With optB88-vdW//rev-vdW-DF2, we obtain for the bond-breaking step H2O2* → OOH* + hydrogen adatom on rhodium (111) with a preadsorbed CH2CHCH2 density of 3.0 nm⁻² (simulation cell of 1.01 nm² in the surface plane) (remark: the same calculation in rev-vdW-DF2 missed its lab check on clean surfaces' barriers; any barrier to entering the layer is left out; a reactant or product has no intact minimum) a saddle-point energy with respect to the gaseous reactant of -0.14 eV.

Calculations on the reaction CH3CH2I* → C2H5* + I* on Ru(0001) precovered with 1.9 chd per nm² (1.59 nm² cell, chd: 1,3-cyclohexadiene) with RPBE//rev-vdW-DF2 (remark: any barrier to entering the layer is left out; further bonds break past the saddle) yield a saddle-point energy with respect to the gaseous reactant of 0.17 eV.

Calculations on the reaction Ir(EtCp)(CO)2* → Ir(cyclo[C(CHCH3)CHCHCHCH])(CO)2* + H* on Ir(111) precovered with 7.4 O per nm² (simulation cell of 1.61 nm² in the surface plane) with RPBE//rev-vdW-DF2 yield a saddle-point energy with respect to the gaseous reactant of 1.95 eV and a transition-state energy relative to that on the clean surface, both referenced to the gas phase of 2.41 eV.

With r2SCAN+rVV10//rev-vdW-DF2, we obtain for adsorbed HCOOH splitting into adsorbed HCO and OH on Mo(321) predosed with 1.2 PhEt per nm² (1.67 nm² cell, PhEt: ethylbenzene) (remark: the same calculation in rev-vdW-DF2 missed its lab check on clean surfaces' barriers; any barrier to entering the layer is left out) a saddle-point energy with respect to the gaseous reactant of -1.82 eV.

With RPBE//rev-vdW-DF2, we obtain for H elimination from adsorbed Si2H6 to adsorbed SiH3SiH2 on Si-terminated CoSi2(111) carrying 4.0 Cp/nm² (simulation cell of 1.49 nm² in the surface plane) (remark: the layer has a lower arrangement that the search missed) a saddle-point energy with respect to the gaseous reactant of 2.11 eV.

With rev-vdW-DF2, we obtain for the reaction Ni(CH2CHCH2)(Cp)* → Ni(Cp)* + CH2CHCH2* on Ni/Si-terminated NiSi(111) precovered with 2.6 N(CH3)2 per nm² (simulation cell of 1.16 nm² in the surface plane) (remark: this method missed its lab check on clean surfaces' barriers; the barrier may be too high, as the path starts above the reactants' lowest state; the layer rearranges into a higher form than its reference, and a lower one may exist; any barrier to entering the layer is left out) a saddle-point energy with respect to the gaseous reactant of -0.31 eV.

Calculations on the reaction SiH3N(CH3)2* → N(CH3)2* + SiH3* on Si-terminated tetragonal MoSi2(112) precovered with 19.4 Mo per nm² (simulation cell of 1.24 nm² in the surface plane) with rev-vdW-DF2 (remark: this method missed its lab check on clean surfaces' barriers; the barrier may be too high, as the path starts above the reactants' lowest state; the surface itself rearranges; the layer rearranges into a higher form than its reference, and a lower one may exist) yield a saddle-point energy with respect to the gaseous reactant of -2.44 eV.